First-principles data

monoclinic hafnium oxide, Y_Hf–Zr_Hf pair, charge -1; r²SCAN (remark: such values missed their lab check); O 1s XPS binding energy shift from the pristine host (initial-state approximation, one atom 0.7 Å away from the defect center) -0.52 eV; O 1s XPS binding energy shift from the pristine host (initial-state approximation, one atom 2.4 Å away from the defect center) -0.46 eV; initial-state O 1s core-level binding-energy shift relative to the perfect crystal (single atom 2.5 Å from the defect center, lower value of the 2 inequivalent sites at that distance) -0.50 eV; initial-state O 1s core-level binding energy shift relative to the pristine crystal for an atom 2.5 Å from the defect center (higher value of 2 inequivalent site types at that distance) -0.18 eV; mean initial-state O 1s binding energy shift of 2 atoms at 2.9 Å from the defect centre, relative to the pristine crystal -0.17 eV; initial-state O 1s core-level binding-energy shift relative to the perfect crystal (single atom 3.0 Å from the defect center, lower value of the 2 inequivalent sites at that distance) -0.41 eV